First-principles data

Compound & Space group & System & Functional & Result \\
\hline
monoclinic Bi2InO6Y & P2_1/c & p-type transport & HSE06 + spin-orbit coupling & thermopower at 600 K for a doping level of 1e+18 cm⁻³ 796 μV K⁻¹; thermopower at 600 K for a doping level of 1e+19 cm⁻³ 598 μV K⁻¹; thermopower at 600 K for a doping level of 1e+20 cm⁻³ 399 μV K⁻¹; thermopower at 600 K for a doping level of 1e+21 cm⁻³ 200 μV K⁻¹ \\
monoclinic Al2BaS6Sn & C2/c & - & r2SCAN+rVV10 & specific heat capacity at constant volume cV (T = 298 K) 0.438 J g⁻¹ K⁻¹ \\